Computed values

According to HSE06, KNaCd2Sb2 (P-3m1) has a unit-cell edge length a of 4.835 angstrom, a c lattice constant of 9.097 angstrom, a density of 4.784 g/cm3, a ⟨dNN⟩ of 3.046 angstrom and a minimum atomic pair distance r_min of 2.835 angstrom. At the PBEsol level, a substitutional O impurity at the C site (next to 2 Cr, 1 Hf and 3 Ti) in HfTi2CrC4 (P-1) (1 in 16) shows a unit-cell edge length a of 3.065 angstrom, a length of lattice vector b of 5.274 angstrom, a c lattice constant of 5.324 angstrom, an average nearest-neighbor distance at the 6-coordinate dopant site of 2.266 angstrom and a relative change in volume per atom of 0.591 %. According to r²SCAN, Zr3CuN (Cmcm) has a unit-cell edge length a of 3.332 angstrom, a length of lattice vector b of 11.22 angstrom, a c lattice constant of 8.861 angstrom, a density of 7.042 g/cm3, a ⟨dNN⟩ of 2.362 angstrom and an average distance between N and its 6 nearest neighbours of 2.274 angstrom. According to r²SCAN, CdB2 (P6/mmm) has a unit-cell edge length a of 3.139 angstrom, a c lattice constant of 3.921 angstrom, a density of 6.652 g/cm3, a ⟨dNN⟩ of 2.098 angstrom and an average distance between Cd and its 12 nearest neighbours of 2.670 angstrom.